Calculated properties

LaY3O6 [Ia-3]; r2SCAN meta-GGA; strongest IR peak position: 352 cm^-1; intensity of the strongest infrared line: 3924 km/mol; total intensity of the IR-active modes: 8585 km/mol; largest ωLO among the polar modes: 605 cm^-1
ZnCo2O4 [Fd-3m]; r2SCAN+U; strongest IR peak position: 581 cm^-1; intensity of the strongest infrared line: 2127 km/mol; total intensity of the IR-active modes: 3094 km/mol; largest ωLO among the polar modes: 724 cm^-1
NaNb3O8 [Ibam, No. 72]; r2SCAN meta-GGA; strongest IR peak position: 521 cm^-1; intensity of the strongest infrared line: 3627 km/mol; total intensity of the IR-active modes: 18537 km/mol; largest ωLO among the polar modes: 863 cm^-1
BaSbO(BO3) [Pnma, No. 62]; r2SCAN meta-GGA; strongest IR peak position: 1293 cm^-1; intensity of the strongest infrared line: 1622 km/mol; total intensity of the IR-active modes: 4950 km/mol; largest ωLO among the polar modes: 1367 cm^-1
In2S3 [Cm, No. 8]; r2SCAN+rVV10 and r2SCAN; strongest IR peak position: 238 cm^-1; intensity of the strongest infrared line: 444 km/mol; total intensity of the IR-active modes: 1906 km/mol; largest ωLO among the polar modes: 331 cm^-1
Ca11Al14O32 [C2, No. 5]; r2SCAN meta-GGA; strongest IR peak position: 847 cm^-1; intensity of the strongest infrared line: 2558 km/mol; total intensity of the IR-active modes: 33275 km/mol; largest ωLO among the polar modes: 987 cm^-1
triclinic CaGe2O5; r2SCAN meta-GGA; strongest IR peak position: 736 cm^-1; intensity of the strongest infrared line: 792 km/mol; total intensity of the IR-active modes: 5632 km/mol; largest ωLO among the polar modes: 854 cm^-1
Li3VO4·8H2O [P1]; r2SCAN+rVV10 and r2SCAN; strongest IR peak position: 3101 cm^-1; intensity of the strongest infrared line: 6062 km/mol; total intensity of the IR-active modes: 44534 km/mol; largest ωLO among the polar modes: 3350 cm^-1
RhV3S6 [P-1]; r2SCAN+U and PBEsol+U; strongest IR peak position: 352 cm^-1; intensity of the strongest infrared line: 677 km/mol; total intensity of the IR-active modes: 3277 km/mol; largest ωLO among the polar modes: 371 cm^-1
Cr4OF11 [P2]; r2SCAN+U and HSE06; strongest IR peak position: 523 cm^-1; intensity of the strongest infrared line: 1381 km/mol; total intensity of the IR-active modes: 7025 km/mol; largest ωLO among the polar modes: 705 cm^-1
Hf7ZrO16 [I-4m2]; r2SCAN meta-GGA; strongest IR peak position: 463 cm^-1; intensity of the strongest infrared line: 9702 km/mol; total intensity of the IR-active modes: 25637 km/mol; largest ωLO among the polar modes: 727 cm^-1
MgHgCd2Se4 [I-42m]; r2SCAN+rVV10 and r2SCAN; strongest IR peak position: 278 cm^-1; intensity of the strongest infrared line: 464 km/mol; total intensity of the IR-active modes: 1560 km/mol; largest ωLO among the polar modes: 302 cm^-1
Tl(IO3)3 [R-3, No. 148]; r2SCAN+rVV10 and r2SCAN; strongest IR peak position: 680 cm^-1; intensity of the strongest infrared line: 2643 km/mol; total intensity of the IR-active modes: 8387 km/mol; largest ωLO among the polar modes: 814 cm^-1
CrCl2 [Pnnm, No. 58]; r2SCAN+U and HSE06; strongest IR peak position: 303 cm^-1; intensity of the strongest infrared line: 216 km/mol; total intensity of the IR-active modes: 403 km/mol; largest ωLO among the polar modes: 367 cm^-1
La2PdO2 [I4/mmm, No. 139]; r2SCAN meta-GGA; strongest IR peak position: 309 cm^-1; intensity of the strongest infrared line: 3226 km/mol; total intensity of the IR-active modes: 5448 km/mol; largest ωLO among the polar modes: 540 cm^-1
Ag2SiS3 [C2/c, No. 15]; r2SCAN meta-GGA; strongest IR peak position: 299 cm^-1; intensity of the strongest infrared line: 610 km/mol; total intensity of the IR-active modes: 2342 km/mol; largest ωLO among the polar modes: 569 cm^-1